compound & symmetry & case & theory & remark & most stable charge state at the dislocation core with the Fermi level at mid-gap [e] & thermodynamically stable defect charge state in bulk, midgap Fermi level [e] & ε(+1/-1) − E_VBM,bulk at the core [eV] \\
\hline
indium phosphide & F4̄3m, #216 & interstitial Cu at the perfect screw dislocation, Burgers vector 1/2⟨110⟩, line along ⟨110⟩, core structure: glide set, reconstructed with a double period, one defect per 16.7 Å of line & HSE06 on r²SCAN geometries & not checked against measurements & 1 & 1 & 1.08 \\